Calculated properties

Within r²SCAN, Ag on the Hg site (site 2 of 5) in mercury zinc sulfide Hg5ZnS6 (P3m1) (1 in 20) is found to have a substitutional energy of 0.70 eV.
Within PET-OMat-S+D3(BJ) (machine-learned potential), the indium gallium telluride InGa2Te3 (Cm) is found to have an enthalpy of formation of -0.30 eV atom⁻¹.
intermetallic TaNbRu (Fmm2) was studied in GGA-PBEsol (remark: doubtful: the average over energy may be far from the value at the Fermi level itself, and can even change the other way), where its density of states within about 0.4 eV of the Fermi energy equals 0.852 states/eV per atom.
A neutral S vacancy (site 5 of 5) in Mg2Zn4S5Se (Cm) (36-atom cell, from the pure elements) was studied in MACE-MPA-0+D3(BJ) (machine-learned potential), where its defect formation enthalpy ΔH_f equals 4.03 eV.
Within GGA-PBEsol, the strontium sulfide SrS3 (P-421m) is found to have a bulk modulus B_0 of 47 GPa.
A neutral Ba vacancy in Ba4BiP (P4/mmm) (24-atom cell) was studied in r²SCAN, where its density of states within about 0.4 eV of the Fermi energy equals 0.572 states/eV per atom.
Within HSE, neutral Au on the Zn site (10-fold site) in intermetallic CaAu2Zn5 (Immm) (24-atom cell) is found to have a density of states within about 0.4 eV of the Fermi energy of 0.330 states/eV per atom.
The (100) face of magnesium silver gallium sulfide Mg2AgGaS4 (I-42m) (14.2 Å film) was studied in GGA-PBEsol, where its ionization potential equals 6.29 eV.